Computed values

With r2SCAN+rVV10, we obtain for Pb2OI2 in C2/m, No. 12 a mean Bader charge (Pb) of 1.18 e, a mean Bader charge (O) of -1.22 e and a mean Bader charge (I) of -0.57 e. Calculations on C13H15Fe2O6PS2 in P-1, No. 2 with r2SCAN+rVV10 yield a mean Bader charge (Fe) of 0.74 e, a mean Bader charge (H) of 0.06 e, a mean Bader charge (C) of 0.28 e, a mean Bader charge (P) of 1.92 e, a mean Bader charge (O) of -1.21 e and a mean Bader charge (S) of -0.32 e.